Crystal; Method; Remark; Reaction energy (electronic) [eV]; Gibbs free energy of reaction at 200 °C and 1 bar partial pressure of each gas [eV]; Gibbs free energy of reaction at 300 °C and 1 bar partial pressure of each gas [eV]; Gibbs free energy of reaction at 400 °C and 1 bar partial pressure of each gas [eV]
reaction Ir(CH2CHCHCH2)Cp(g) + N2H4(g) → Ir(s) + 9/2 C2H2(g) + 3 H2(g) + N2(g); r2SCAN+rVV10//rev-vdW-DF2; this method missed its lab check, putting depositions too far uphill; 9.38; 3.66; 2.69; 1.70